Relaxed structures from a DFT study of the asymmetric 61.9° grain boundary (1 -5 5)/(-7 -1 1) (Σ17) in L12 Al3Li

They can include metastable forms and reference structures, such as a clean host or a free molecule. Learned potentials proposed many of the starting structures, and made any amorphous part.

A form of the boundary (165 Al and 55 Li atoms), relaxed in r2SCAN:
220
Lattice="5.6582 0 0.0001 2.8291 20.2038 0.0187 0.0099 0.9471 31.209" pbc="T T T"
Li 0 0 0
Al 2.829 0 0
Al 4.244 14.079 0.532
Al 7.071 14.08 0.532
Al 2.83 3.97 0.589
Li 5.659 3.972 0.585
Al 2.831 7.905 1.138
Li 5.659 7.908 1.13
Al 4.246 18.009 1.114
Al 7.072 18.009 1.113
Li 5.659 11.895 1.642
Al 1.416 1.779 1.671
Al 4.243 1.78 1.671
Al 2.83 11.895 1.664
Al 2.83 15.859 2.248
Li 5.659 15.856 2.241
Al 1.42 5.742 2.311
Al 4.243 5.743 2.31
Al 1.417 9.686 2.783
Al 4.244 9.685 2.783
Al 2.831 19.782 2.767
Li 5.66 19.767 2.786
Al 4.245 13.706 3.334
Al 7.073 13.707 3.334
Li 2.831 3.57 3.355
Al 5.661 3.571 3.372
Al 4.257 17.612 3.939
Al 7.063 17.611 3.939
Li 2.832 7.521 3.956
Al 5.661 7.524 3.951
Al 1.426 1.338 4.424
Al 4.237 1.338 4.424
Li 2.831 11.469 4.402
Al 5.66 11.47 4.402
Al 1.414 5.362 5.191
Al 4.25 5.362 5.193
Li 2.831 15.492 5.187
Al 5.66 15.471 5.158
Li 2.832 19.469 5.549
Al 1.42 9.369 5.561
Al 4.243 9.37 5.562
Al 5.661 19.44 5.603
Li 5.661 3.033 6.023
Al 2.832 3.089 6.011
Al 4.262 13.192 5.998
Al 7.059 13.193 5.998
Al 2.832 7.327 6.742
Li 5.661 7.373 6.761
Al 4.251 17.431 6.762
Al 7.072 17.432 6.762
Al 1.417 0.893 7.336
Al 4.248 0.894 7.335
Li 5.661 10.99 7.3
Al 2.832 10.903 7.404
Al 1.43 3.521 8.245
Al 4.236 3.522 8.244
Al 2.833 13.538 8.217
Li 5.661 13.646 8.257
Al 1.426 6.176 8.731
Al 4.24 6.176 8.73
Li 2.833 16.253 8.735
Al 5.662 16.31 8.778
Al 1.407 8.991 8.89
Al 4.258 8.992 8.891
Al 2.833 19.078 8.92
Li 5.662 19.108 8.884
Li 5.662 1.644 9.702
Al 2.833 1.655 9.701
Al 4.268 11.736 9.727
Al 7.057 11.737 9.726
Li 2.834 4.46 10.408
Al 5.663 4.459 10.393
Al 4.246 14.548 10.382
Al 7.08 14.547 10.382
Al 2.833 7.288 10.805
Li 5.663 7.285 10.826
Al 4.241 17.376 10.835
Al 7.085 17.376 10.834
Li 2.834 9.977 11.347
Al 4.249 20.087 11.33
Al 7.078 20.087 11.33
Al 5.663 9.973 11.357
Al 1.422 2.641 11.977
Al 4.246 2.641 11.977
Al 2.834 12.738 11.963
Li 5.663 12.761 11.989
Li 2.835 15.566 12.548
Al 1.422 5.474 12.555
Al 4.245 5.474 12.555
Al 5.663 15.573 12.555
Al 1.421 8.225 13.077
Al 4.247 8.225 13.078
Al 2.835 18.329 13.079
Li 5.664 18.333 13.088
Al 2.834 0.863 13.62
Li 5.663 0.863 13.626
Al 4.251 10.976 13.63
Al 7.076 10.976 13.629
Li 2.834 3.654 14.197
Al 5.663 3.655 14.198
Al 4.247 13.758 14.202
Al 7.079 13.759 14.201
Al 2.834 6.445 14.772
Li 5.663 6.445 14.775
Al 4.248 16.538 14.776
Al 7.079 16.537 14.775
Li 2.834 9.209 15.327
Al 5.663 9.213 15.334
Al 4.254 19.311 15.335
Al 7.073 19.312 15.334
Al 1.424 1.868 15.874
Al 4.244 1.869 15.873
Al 2.834 11.966 15.874
Li 5.663 11.971 15.881
Al 1.418 4.643 16.433
Al 4.249 4.642 16.432
Li 2.834 14.735 16.433
Al 5.663 14.735 16.436
Al 1.418 7.421 17.007
Al 4.25 7.422 17.006
Al 2.834 17.525 17.01
Li 5.664 17.525 17.011
Al 1.422 10.204 17.579
Al 4.247 10.204 17.578
Li 2.834 20.316 17.582
Al 5.663 20.317 17.588
Li 2.834 2.847 18.121
Al 5.663 2.851 18.129
Al 4.251 12.955 18.131
Al 7.077 12.955 18.131
Al 2.834 5.607 18.653
Li 5.663 5.614 18.66
Al 4.252 15.706 18.653
Al 7.075 15.706 18.653
Li 2.835 8.419 19.219
Al 5.664 8.442 19.246
Al 4.252 18.539 19.231
Al 7.075 18.539 19.231
Al 1.419 1.093 19.878
Al 4.249 1.093 19.878
Al 2.835 11.207 19.851
Li 5.664 11.203 19.862
Al 1.413 3.804 20.374
Al 4.256 3.804 20.374
Li 2.835 13.895 20.382
Al 5.664 13.891 20.403
Al 1.418 6.633 20.826
Al 4.251 6.632 20.826
Al 2.835 16.72 20.815
Li 5.664 16.719 20.8
Al 1.441 9.443 21.482
Al 4.229 9.443 21.481
Li 2.835 19.536 21.506
Al 5.664 19.525 21.507
Li 2.835 2.072 22.324
Al 5.664 2.101 22.288
Al 4.24 12.187 22.317
Al 7.091 12.189 22.318
Al 2.835 4.87 22.43
Li 5.664 4.926 22.473
Al 4.258 15.004 22.478
Al 7.071 15.004 22.477
Li 2.836 7.534 22.951
Al 5.665 7.642 22.991
Al 4.262 17.657 22.964
Al 7.067 17.658 22.963
Al 5.666 10.277 23.804
Li 2.836 10.189 23.909
Al 4.25 20.286 23.873
Al 7.081 20.287 23.872
Al 1.425 3.747 24.446
Al 4.247 3.748 24.446
Li 2.836 13.806 24.448
Al 5.666 13.852 24.466
Al 1.438 7.987 25.21
Al 4.235 7.987 25.21
Li 2.836 18.147 25.186
Al 5.665 18.091 25.198
Al 2.837 1.74 25.605
Al 4.255 11.81 25.647
Al 7.077 11.811 25.647
Li 5.665 1.711 25.659
Li 5.666 5.688 26.021
Al 4.247 15.818 26.016
Al 7.084 15.817 26.018
Al 2.837 5.708 26.05
Al 2.837 9.709 26.806
Li 5.666 9.71 26.806
Al 4.261 19.841 26.784
Al 7.071 19.841 26.785
Al 1.434 3.568 27.269
Al 4.241 3.568 27.269
Al 2.836 13.656 27.257
Li 5.666 13.659 27.252
Al 2.837 17.608 27.836
Al 1.424 7.473 27.874
Al 4.252 7.474 27.875
Li 5.666 17.61 27.853
Li 2.838 1.413 28.422
Al 5.667 1.397 28.441
Al 4.253 11.494 28.426
Al 7.081 11.494 28.425
Al 4.254 15.437 28.898
Al 7.078 15.438 28.898
Li 2.839 5.324 28.967
Al 5.668 5.32 28.96
Al 5.668 9.284 29.544
Al 4.254 19.4 29.537
Al 7.081 19.4 29.537
Li 2.839 9.285 29.566
Al 1.426 3.171 30.095
Al 4.252 3.171 30.094
Li 2.838 13.272 30.078
Al 5.667 13.275 30.07
Li 2.839 17.208 30.623
Al 5.668 17.21 30.62
Al 1.426 7.1 30.676
Al 4.254 7.1 30.676
Al 1.424 11.049 31.209
Al 4.254 11.049 31.209

A form of the boundary (168 Al and 56 Li atoms), relaxed in r2SCAN:
224
Lattice="5.6582 0 0 2.8291 20.2038 0.0034 0.0852 4.859 31.8148" pbc="T T T"
Al 7.081 12.084 0.244
Al 2.825 1.986 0.296
Li 5.654 1.984 0.292
Al 4.254 12.084 0.25
Al 4.251 16.042 0.811
Al 7.08 16.039 0.811
Al 2.816 5.949 0.868
Li 5.641 5.957 0.885
Al 2.824 9.906 1.402
Li 5.649 9.902 1.393
Al 4.252 19.99 1.394
Al 7.075 19.991 1.392
Al 2.837 13.861 1.914
Li 5.667 13.856 1.931
Al 1.414 3.764 1.977
Al 4.245 3.774 1.985
Al 2.841 17.826 2.522
Li 5.669 17.824 2.515
Al 1.387 7.738 2.561
Al 4.214 7.733 2.599
Li 2.842 1.544 3.081
Al 5.672 1.556 3.059
Al 4.257 11.652 3.065
Al 7.072 11.66 3.062
Al 4.262 15.671 3.601
Al 7.08 15.672 3.602
Li 2.807 5.577 3.665
Al 5.637 5.586 3.697
Li 2.818 9.497 4.23
Al 5.649 9.473 4.239
Al 4.27 19.584 4.212
Al 7.082 19.58 4.213
Al 1.446 3.322 4.72
Al 4.257 3.298 4.718
Li 2.846 13.463 4.658
Al 5.675 13.477 4.704
Li 2.849 17.445 5.436
Al 5.677 17.431 5.396
Al 4.242 7.371 5.536
Li 1.41 7.347 5.684
Li 5.687 1.219 5.841
Al 4.259 11.381 5.833
Al 7.096 11.359 5.833
Al 2.857 1.189 5.897
Al 2.904 5.04 6.316
Li 5.694 4.952 6.333
Al 4.273 15.179 6.309
Al 7.091 15.174 6.309
Al 4.275 19.354 7.028
Al 7.098 19.356 7.027
Al 2.877 9.379 7.07
Al 5.674 9.419 7.095
Al 1.448 2.832 7.635
Al 4.273 2.847 7.625
Li 5.69 12.95 7.608
Al 2.858 12.88 7.725
Al 1.481 5.457 8.538
Li 2.859 15.548 8.523
Al 4.292 5.455 8.56
Al 5.69 15.548 8.606
Al 1.462 8.121 8.996
Al 4.271 8.113 9.013
Li 2.862 18.234 9.046
Al 5.692 18.202 9.037
Al 1.44 10.938 9.21
Al 4.28 10.925 9.204
Al 2.87 21.024 9.222
Li 5.698 21.03 9.157
Al 2.873 3.588 9.994
Li 5.704 3.581 9.999
Al 4.269 13.702 10.031
Al 7.121 13.703 10.031
Li 2.872 6.393 10.706
Al 5.709 6.406 10.688
Al 4.25 16.493 10.737
Al 7.138 16.493 10.738
Al 2.87 9.23 11.102
Li 5.701 9.228 11.128
Al 4.285 19.303 11.132
Al 7.106 19.301 11.133
Al 1.46 1.82 11.627
Al 4.287 1.816 11.629
Al 5.697 11.941 11.626
Li 2.867 11.912 11.672
Al 1.461 4.579 12.269
Al 4.287 4.579 12.263
Al 2.866 14.673 12.303
Li 5.695 14.704 12.32
Al 1.462 7.414 12.848
Al 4.285 7.415 12.844
Li 2.869 17.529 12.902
Al 5.698 17.525 12.858
Al 1.459 10.169 13.372
Al 4.285 10.171 13.374
Al 2.87 20.279 13.387
Li 5.699 20.263 13.376
Al 2.872 2.797 13.917
Li 5.702 2.811 13.929
Al 4.287 12.92 13.943
Al 7.107 12.915 13.938
Li 2.874 5.587 14.486
Al 5.702 5.595 14.493
Al 4.285 15.708 14.524
Al 7.112 15.708 14.524
Al 2.873 8.388 15.063
Li 5.702 8.381 15.063
Al 4.284 18.489 15.1
Al 7.113 18.49 15.1
Li 2.871 11.153 15.622
Al 5.701 11.159 15.621
Al 4.292 21.259 15.636
Al 7.107 21.258 15.635
Al 1.465 3.81 16.179
Al 4.28 3.81 16.178
Al 2.872 13.909 16.193
Li 5.701 13.915 16.192
Al 1.459 6.578 16.714
Al 4.288 6.579 16.714
Li 2.87 16.688 16.751
Al 5.699 16.68 16.751
Al 1.46 9.361 17.29
Al 4.287 9.36 17.29
Al 2.87 19.473 17.321
Li 5.698 19.481 17.328
Al 4.285 12.149 17.871
Al 1.465 12.153 17.876
Li 2.87 22.257 17.885
Al 5.7 22.271 17.897
Li 2.873 4.806 18.438
Al 5.703 4.789 18.427
Al 4.287 14.898 18.44
Al 7.113 14.9 18.442
Li 5.704 7.539 18.912
Al 2.874 7.544 18.956
Al 4.287 17.654 18.97
Al 7.11 17.654 18.966
Li 2.877 10.364 19.494
Al 5.707 10.395 19.511
Al 7.112 20.489 19.545
Al 4.285 20.489 19.551
Li 5.705 13.157 20.142
Al 2.876 13.127 20.188
Al 7.113 23.249 20.187
Al 4.285 23.252 20.185
Al 1.466 5.767 20.681
Al 4.287 5.765 20.682
Li 2.871 15.841 20.685
Al 5.703 15.838 20.712
Al 1.434 8.575 21.075
Al 4.322 8.576 21.077
Al 2.863 18.662 21.126
Li 5.7 18.675 21.107
Al 1.452 11.365 21.783
Al 4.304 11.366 21.783
Li 2.869 21.488 21.815
Al 5.7 21.48 21.819
Al 5.702 4.045 22.592
Al 4.292 14.143 22.609
Al 7.132 14.13 22.604
Li 2.874 4.039 22.657
Li 5.71 6.835 22.768
Al 2.88 6.867 22.777
Al 7.111 16.947 22.818
Al 4.301 16.955 22.801
Al 2.882 9.52 23.208
Li 5.713 9.521 23.291
Al 4.28 19.614 23.254
Al 7.091 19.611 23.276
Al 5.715 12.188 24.089
Li 2.882 12.119 24.206
Al 4.299 22.221 24.189
Al 7.124 22.236 24.179
Al 2.899 15.649 24.718
Al 5.695 15.689 24.744
Al 1.474 5.712 24.787
Al 4.297 5.714 24.786
Al 1.482 9.894 25.505
Al 4.3 9.89 25.505
Al 5.668 20.029 25.498
Li 2.879 20.116 25.481
Al 5.716 23.879 25.917
Al 1.476 13.71 25.981
Al 4.314 13.687 25.981
Li 2.886 23.849 25.973
Li 7.162 17.721 26.13
Al 4.33 17.697 26.278
Al 2.896 7.638 26.418
Li 5.723 7.623 26.378
Al 2.897 11.591 27.11
Al 7.127 21.746 27.094
Al 4.315 21.77 27.096
Li 5.727 11.605 27.156
Al 1.49 5.489 27.601
Al 4.302 5.484 27.602
Al 2.923 15.596 27.575
Li 5.755 15.572 27.584
Al 2.935 19.482 28.117
Li 5.765 19.492 28.149
Al 1.492 9.396 28.212
Al 4.31 9.397 28.213
Al 4.316 13.416 28.748
Li 5.73 23.525 28.733
Al 1.501 13.408 28.752
Al 2.9 23.512 28.755
Al 4.358 17.336 29.215
Li 2.903 7.244 29.299
Al 5.731 7.242 29.292
Al 7.185 17.331 29.253
Al 4.327 21.295 29.829
Al 7.159 21.304 29.837
Li 2.905 11.212 29.883
Al 5.735 11.207 29.9
Al 1.497 5.077 30.422
Al 4.32 5.078 30.42
Li 2.923 15.166 30.421
Al 5.749 15.163 30.412
Li 2.931 19.111 30.929
Al 5.756 19.119 30.945
Al 1.492 9.029 31.003
Al 4.321 9.027 31.003
Li 2.918 23.084 31.522
Al 5.747 23.082 31.518
Al 1.491 12.985 31.57
Al 4.318 12.985 31.564

A form of the boundary (168 Al and 56 Li atoms), relaxed in r2SCAN:
224
Lattice="5.6582 0 0.0006 2.8291 20.2038 -0.0084 0.0786 4.9125 31.8287" pbc="T T T"
Al 2.826 1.986 0.283
Li 5.655 1.986 0.289
Al 4.257 12.077 0.265
Al 7.081 12.078 0.258
Al 4.253 16.045 0.83
Al 7.08 16.043 0.829
Al 2.818 5.954 0.852
Li 5.642 5.959 0.851
Al 2.823 9.905 1.405
Li 5.648 9.899 1.401
Al 4.252 19.991 1.395
Al 7.075 19.992 1.392
Al 2.838 13.858 1.936
Li 5.668 13.856 1.944
Al 1.412 3.764 1.965
Al 4.246 3.77 1.969
Al 2.841 17.833 2.533
Li 5.669 17.827 2.528
Al 1.387 7.744 2.552
Al 4.215 7.734 2.586
Li 2.841 1.538 3.066
Al 5.669 1.561 3.058
Al 4.255 11.65 3.081
Al 7.079 11.662 3.075
Li 2.816 5.578 3.634
Al 5.647 5.585 3.648
Al 4.262 15.672 3.614
Al 7.082 15.674 3.613
Al 4.269 19.591 4.218
Al 7.079 19.587 4.22
Li 2.816 9.497 4.255
Al 5.646 9.476 4.251
Al 1.443 3.316 4.713
Al 4.248 3.303 4.709
Li 2.847 13.45 4.687
Al 5.678 13.481 4.715
Al 5.678 17.44 5.405
Li 2.849 17.45 5.447
Al 4.247 7.336 5.494
Li 1.418 7.355 5.649
Li 5.683 1.216 5.84
Al 2.853 1.203 5.905
Al 7.1 11.348 5.85
Al 4.269 11.379 5.854
Al 2.865 5.043 6.301
Al 5.675 5.016 6.314
Al 4.275 15.186 6.32
Al 7.089 15.182 6.319
Al 4.272 19.366 7.039
Al 7.097 19.369 7.038
Al 2.914 9.36 7.082
Li 5.693 9.423 7.101
Al 1.441 2.841 7.638
Al 4.27 2.855 7.632
Li 5.692 12.959 7.614
Al 2.855 12.914 7.717
Al 1.462 5.494 8.531
Li 2.858 15.576 8.53
Al 4.262 5.483 8.558
Al 5.688 15.565 8.615
Al 4.298 8.137 9.04
Al 1.475 8.151 9.026
Al 5.69 18.218 9.049
Li 2.86 18.253 9.06
Al 4.283 10.942 9.185
Al 1.444 10.96 9.204
Al 2.865 21.039 9.239
Li 5.691 21.038 9.181
Al 2.863 3.599 9.995
Li 5.695 3.6 10.011
Al 4.268 13.716 10.03
Al 7.12 13.721 10.031
Li 2.869 6.42 10.715
Al 5.706 6.419 10.696
Al 4.249 16.509 10.747
Al 7.136 16.51 10.747
Al 2.876 9.242 11.109
Li 5.706 9.261 11.124
Al 4.282 19.319 11.145
Al 7.103 19.317 11.146
Al 1.454 1.835 11.638
Al 4.283 1.833 11.638
Al 5.699 11.969 11.64
Li 2.87 11.927 11.665
Al 1.457 4.593 12.276
Al 4.283 4.595 12.271
Al 2.866 14.686 12.307
Li 5.695 14.721 12.327
Al 4.286 7.433 12.85
Al 1.46 7.432 12.853
Li 2.867 17.544 12.912
Al 5.696 17.541 12.87
Al 1.461 10.188 13.376
Al 4.286 10.189 13.378
Al 2.867 20.295 13.397
Li 5.696 20.279 13.388
Al 2.87 2.815 13.925
Li 5.699 2.826 13.939
Al 7.108 12.934 13.947
Al 4.286 12.937 13.951
Li 2.871 5.607 14.492
Al 5.7 5.612 14.497
Al 4.283 15.722 14.533
Al 7.111 15.723 14.533
Al 2.873 8.407 15.07
Li 5.702 8.401 15.069
Al 4.284 18.506 15.11
Al 7.111 18.508 15.11
Li 2.87 11.17 15.627
Al 5.7 11.177 15.63
Al 4.29 21.274 15.647
Al 7.106 21.274 15.647
Al 1.463 3.828 16.184
Al 4.279 3.828 16.184
Al 2.87 13.925 16.2
Li 5.699 13.932 16.204
Al 1.459 6.595 16.721
Al 4.285 6.597 16.721
Li 2.868 16.701 16.762
Al 5.696 16.696 16.76
Al 1.459 9.38 17.298
Al 4.286 9.38 17.297
Al 2.869 19.491 17.334
Li 5.698 19.496 17.339
Al 1.462 12.169 17.884
Al 4.283 12.165 17.88
Li 2.87 22.276 17.892
Al 5.7 22.287 17.906
Li 2.874 4.823 18.442
Al 5.703 4.807 18.434
Al 4.284 14.913 18.453
Al 7.109 14.914 18.455
Li 5.703 7.558 18.919
Al 2.873 7.562 18.961
Al 4.283 17.67 18.981
Al 7.109 17.671 18.978
Li 2.874 10.382 19.503
Al 5.704 10.416 19.524
Al 4.287 20.508 19.56
Al 7.112 20.509 19.555
Al 2.87 13.133 20.191
Li 5.7 13.176 20.165
Al 4.287 23.269 20.193
Al 7.116 23.268 20.193
Al 1.466 5.785 20.684
Al 4.288 5.783 20.686
Li 2.863 15.842 20.706
Al 5.693 15.86 20.722
Al 1.433 8.592 21.084
Al 4.32 8.593 21.084
Al 2.863 18.684 21.135
Li 5.701 18.683 21.116
Al 1.45 11.382 21.799
Al 4.301 11.386 21.801
Li 2.874 21.502 21.819
Al 5.706 21.504 21.835
Al 5.705 4.063 22.591
Al 7.126 14.142 22.627
Al 4.286 14.161 22.645
Li 2.878 4.064 22.65
Li 5.71 6.85 22.77
Al 2.88 6.885 22.782
Al 4.271 16.965 22.791
Al 7.095 16.952 22.805
Al 2.881 9.537 23.216
Li 5.712 9.527 23.301
Al 4.308 19.62 23.273
Al 7.108 19.609 23.3
Al 5.714 12.188 24.114
Li 2.877 12.143 24.217
Al 4.3 22.248 24.199
Al 7.129 22.261 24.193
Li 2.877 15.68 24.73
Al 5.655 15.743 24.749
Al 1.472 5.733 24.793
Al 4.298 5.736 24.792
Al 1.481 9.92 25.511
Al 4.295 9.917 25.511
Al 2.895 20.087 25.517
Al 5.705 20.059 25.53
Al 5.716 23.9 25.926
Al 4.3 13.723 25.977
Al 1.469 13.755 25.981
Li 2.887 23.886 25.991
Li 7.152 17.747 26.182
Al 4.322 17.767 26.337
Al 2.892 7.662 26.426
Li 5.72 7.652 26.384
Al 2.892 11.622 27.116
Li 5.723 11.652 27.143
Al 4.322 21.8 27.122
Al 7.127 21.786 27.118
Al 1.491 5.516 27.611
Al 4.3 5.511 27.613
Al 2.924 15.626 27.58
Li 5.754 15.606 27.576
Al 1.488 9.428 28.217
Al 4.308 9.431 28.217
Al 2.923 19.517 28.183
Li 5.753 19.524 28.197
Al 4.315 13.453 28.749
Al 1.49 13.441 28.756
Al 2.901 23.541 28.773
Li 5.729 23.564 28.765
Al 4.354 17.369 29.245
Li 2.901 7.275 29.303
Al 5.729 7.269 29.298
Al 7.182 17.359 29.279
Li 2.902 11.247 29.887
Al 5.732 11.245 29.895
Al 4.324 21.333 29.862
Al 7.157 21.339 29.866
Al 1.494 5.11 30.439
Al 4.318 5.111 30.435
Li 2.921 15.203 30.43
Al 5.746 15.198 30.426
Al 1.489 9.059 31.001
Al 4.316 9.058 31.001
Li 2.927 19.143 30.98
Al 5.752 19.149 30.979
Li 2.915 23.116 31.542
Al 5.744 23.116 31.548
Al 1.489 13.025 31.573
Al 4.313 13.026 31.566
